crystal & system & functional & remark & standard Gibbs free energy change at 25 °C [kJ mol⁻¹] \\
\hline
the aqueous conversion of [Ge(C2H2O3)(OH)3]⁻ (trigonal bipyramidal, singlet, ligand bound by 1 alcohol O and 1 carboxyl O) to [Ge(C2H3O3)(OH)4]⁻ (trigonal bipyramidal, singlet, ligand bound by 1 carboxyl O, protonated at alcohol O) & balanced by liquid water; ligand, in any protonation state: glycolate & r2SCAN-D4/SMD//B3LYP-D4 with no outer waters & not checked against measurements & 26.0 \\
aqueous conversion of [Ni(C2H4NO2)3]⁻ (octahedral, triplet, ligand bound by 3 amine N and 3 carboxyl O) to [Ni(C2H4NO2)3(H2O)]⁻ (octahedral, triplet, ligand bound by 3 amine N and 2 carboxyl O) & balanced by liquid water; ligand, in any protonation state: glycinate & PBE0-D3(BJ)/SMD//B3LYP-D4 with no outer waters & not checked against measurements & 22.5 \\
aqueous conversion of [Ga(C3H4N2)2(OH)(H2O)3]²⁺ (octahedral, singlet, ligand bound by 2 ring N, protonated at ring N ×2) to [Ga(C3H4N2)2(OH)(H2O)2]²⁺ (trigonal bipyramidal, singlet, ligand bound by 2 ring N, protonated at ring N ×2) & balanced by liquid water; ligand, in any protonation state: imidazole & ωB97M-V/SMD//B3LYP-D4 with 12 explicit outer waters and a learned potential's vibrations & not checked against measurements; unsure by about 10 kJ/mol & 16.0 \\
aqueous conversion of [Hf(C6H12NO3)(OH)(H2O)2] (capped octahedral, singlet, ligand bound by 3 alcohol O and 1 amine N) to [Hf(C6H12NO3)(OH)(H2O)] (octahedral, singlet, ligand bound by 3 alcohol O and 1 amine N) & balanced by liquid water; ligand, in any protonation state: triethanolamine & r2SCAN-D4/SMD//B3LYP-D4 with no outer waters & not checked against measurements & 0.5 \\
aqueous conversion of [Zr(C4H2O4)(OH)2(H2O)2] (distorted octahedral, singlet, ligand bound by 2 carboxyl O) to [Zr(C4H2O4)(OH)2(H2O)5] (square antiprismatic, singlet, ligand bound by 1 carboxyl O) & balanced by liquid water; ligand, in any protonation state: maleate & PBE0-D3(BJ)/SMD//B3LYP-D4 with no outer waters & not checked against measurements & 52.7 \\
aqueous conversion of [Bi(C6H5O2)(H2O)6]²⁺ (distorted pentagonal bipyramidal, singlet, ligand bound by 1 phenolic O, protonated at phenolic O) to [Bi(C6H5O2)(H2O)5]²⁺ (pentagonal bipyramidal, singlet, ligand bound by 1 phenolic O and 1 phenolic OH, protonated at coordinated phenolic O) & balanced by liquid water; ligand, in any protonation state: catecholate & ωB97M-V/SMD//B3LYP-D4 with no outer waters & not checked against measurements & -13.8 \\
aqueous conversion of [Hf(C4H3O6)(H2O)5]⁺ (dodecahedral, singlet, ligand bound by 1 alcohol O and 2 carboxyl O, protonated at alcohol O) to [Hf(C4H3O6)(H2O)4]⁺ (capped octahedral, singlet, ligand bound by 1 alcohol O and 2 carboxyl O, protonated at alcohol O) & balanced by liquid water; ligand, in any protonation state: L-tartrate & r2SCAN-D4/SMD//B3LYP-D4 with no outer waters & not checked against measurements & 4.2 \\
the aqueous conversion of [Ba(C5H7O2)(H2O)7]⁺ (distorted capped square antiprismatic, singlet, ligand bound by 2 carbonyl O) to [Ba(C5H7O2)(H2O)6]⁺ (dodecahedral, singlet, ligand bound by 2 carbonyl O) & balanced by liquid water; ligand, in any protonation state: acetylacetonate & ωB97M-V/SMD//B3LYP-D4 with no outer waters & not checked against measurements & -6.3 \\
aqueous conversion of [Zr(C2H4NO2)(OH)(H2O)4]²⁺ (pentagonal bipyramidal, singlet, ligand bound by 1 O on N and 1 carbonyl O, protonated at amide N) to [Zr(C2H4NO2)(OH)(H2O)5]²⁺ (dodecahedral, singlet, ligand bound by 1 O on N and 1 carbonyl O, protonated at amide N) & balanced by liquid water; ligand, in any protonation state: acetohydroxamate & ωB97M-V/SMD//B3LYP-D4 with no outer waters & not checked against measurements & 18.8 \\
the aqueous conversion of [Mo(C2H3O2)(OH)3(H2O)2] (distorted octahedral, triplet, ligand bound by 1 carboxyl O) to [Mo(C2H3O2)(OH)3(H2O)] (trigonal bipyramidal, triplet, ligand bound by 1 carboxyl O) & balanced by liquid water; ligand, in any protonation state: acetate & r2SCAN-D4/SMD//B3LYP-D4 with no outer waters & not checked against measurements & 0.5 \\
aqueous conversion of [Mn(C6H4O2)(OH)(H2O)2]⁻ (distorted trigonal bipyramidal, sextet, ligand bound by 2 phenolic O) to [Mn(C6H5O2)(OH)2(H2O)]⁻ (tetrahedral, sextet, ligand bound by 1 phenolic O, protonated at phenolic O) & balanced by liquid water; ligand, in any protonation state: catecholate & r2SCAN-D4/SMD//B3LYP-D4 with no outer waters & not checked against measurements & 19.8 \\
aqueous conversion of [Hf(C8H4O4)(OH)2(H2O)3] (distorted pentagonal bipyramidal, singlet, ligand bound by 2 carboxyl O) to [Hf(C8H4O4)(OH)2(H2O)2] (octahedral, singlet, ligand bound by 2 carboxyl O) & balanced by liquid water; ligand, in any protonation state: phthalate & PBE0-D3(BJ)/SMD//B3LYP-D4 with no outer waters & not checked against measurements & -16.4 \\
the aqueous conversion of [Co(C5H7NO4)(H2O)3] (octahedral, quartet, ligand bound by 1 amine N and 2 carboxyl O) to [Co(C5H7NO4)(H2O)4] (octahedral, quartet, ligand bound by 1 amine N and 1 carboxyl O) & balanced by liquid water; ligand, in any protonation state: L-glutamate & LC-ωPBE-D3(BJ)/SMD//B3LYP-D4 with no outer waters & not checked against measurements & 29.7 \\
the aqueous conversion of [Ti(C10H14N2O8)(H2O)2]²⁺ (dodecahedral, singlet, ligand bound by 2 amine N and 4 carboxyl O, protonated at carboxyl O ×2) to [Ti(C10H14N2O8)(H2O)]²⁺ (pentagonal bipyramidal, singlet, ligand bound by 2 amine N and 4 carboxyl O, protonated at carboxyl O ×2) & balanced by liquid water; ligand, in any protonation state: ethylenediaminetetraacetate & LC-ωPBE-D3(BJ)/SMD//B3LYP-D4 with no outer waters & not checked against measurements & -14.5 \\
the aqueous conversion of [Cr(NH3)(H2O)5]²⁺ (octahedral, quintet) to [Cr(NH3)(H2O)4]²⁺ (square pyramidal, quintet) & balanced by liquid water & LC-ωPBE-D3(BJ)/SMD//B3LYP-D4 with no outer waters & not checked against measurements & -2.3 \\
aqueous conversion of [Bi(C2H3N3)2(H2O)6]³⁺ (square antiprismatic, singlet, ligand bound by 2 ring N, protonated at ring N ×2) to [Bi(C2H3N3)2(H2O)5]³⁺ (pentagonal bipyramidal, singlet, ligand bound by 2 ring N, protonated at ring N ×2) & balanced by liquid water; ligand, in any protonation state: 1,2,4-triazole & PBE0-D3(BJ)/SMD//B3LYP-D4 with no outer waters & not checked against measurements & 5.5 \\
aqueous conversion of [Cu(NO3)3]²⁻ (distorted trigonal planar, singlet, ligand bound by 3 O) to [Cu(NO3)3(H2O)]²⁻ (tetrahedral, singlet, ligand bound by 3 O) & balanced by liquid water; ligand, in any protonation state: nitrate & r2SCAN-D4/SMD//B3LYP-D4 with no outer waters & not checked against measurements & 4.6 \\
aqueous conversion of [WOCl2(OH)2(H2O)]⁻ (distorted octahedral, doublet) to [WOCl2(OH)2]⁻ (trigonal bipyramidal, doublet) & H₂O(l) used to balance the equation & PBE0-D3(BJ)/SMD//B3LYP-D4 with no outer waters & not checked against measurements & -2.8 \\
aqueous conversion of [In(C6H5N3)2(H2O)4]³⁺ (octahedral, singlet, ligand bound by 2 ring N, protonated at ring N ×2) to [In(C6H5N3)2(H2O)5]³⁺ (pentagonal bipyramidal, singlet, ligand bound by 2 ring N, protonated at ring N ×2) & balanced by liquid water; ligand, in any protonation state: benzotriazole & LC-ωPBE-D3(BJ)/SMD//B3LYP-D4 with no outer waters & not checked against measurements & 28.9 \\
the aqueous conversion of [WO(C2O4)3]²⁻ (pentagonal bipyramidal, singlet, ligand bound by 6 carboxyl O) to [WO2(C2HO4)2(C2O4)]²⁻ (octahedral, singlet, ligand bound by 4 carboxyl O, protonated at carboxyl O ×2) & balanced by liquid water; ligand, in any protonation state: oxalate & PBE0-D3(BJ)/SMD//B3LYP-D4 with no outer waters & not checked against measurements & 25.8 \\
aqueous conversion of [La(C2HO4)(H2O)7]²⁺ (capped square antiprismatic, singlet, ligand bound by 2 carboxyl O, protonated at carboxyl O) to [La(C2HO4)(H2O)8]²⁺ (capped square antiprismatic, singlet, ligand bound by 1 carboxyl O, protonated at carboxyl O) & balanced by liquid water; ligand, in any protonation state: oxalate & PBE0-D3(BJ)/SMD//B3LYP-D4 with no outer waters & not checked against measurements & 8.5 \\
the aqueous conversion of [WCl2(OH)3(H2O)]⁻ (octahedral, triplet) to [WOCl2(OH)(H2O)]⁻ (trigonal bipyramidal, singlet) & balanced by liquid water & r2SCAN-D4/SMD//B3LYP-D4 with no outer waters & not checked against measurements & 66.6 \\
the aqueous conversion of [RuO3(C2H5NO2)(H2O)] (trigonal bipyramidal, triplet, ligand bound by 1 amine N, protonated at carboxyl O) to [RuO2(C2H4NO2)(OH)(H2O)] (octahedral, singlet, ligand bound by 1 amine N and 1 carboxyl O) & balanced by liquid water; ligand, in any protonation state: glycinate & r2SCAN-D4/SMD//B3LYP-D4 with no outer waters & not checked against measurements & 3.7 \\
aqueous conversion of [Ti(C4H5O6)(OH)2(H2O)2]⁺ (distorted octahedral, singlet, ligand bound by 1 alcohol O and 1 alcohol OH, protonated at carboxyl O ×2 and coordinated alcohol O) to [Ti(C4H5O6)(OH)2(H2O)3]⁺ (octahedral, singlet, ligand bound by 1 carboxyl O, protonated at alcohol O ×2 and carboxyl O) & balanced by liquid water; ligand, in any protonation state: L-tartrate & ωB97M-V/SMD//B3LYP-D4 with no outer waters & not checked against measurements & 11.9 \\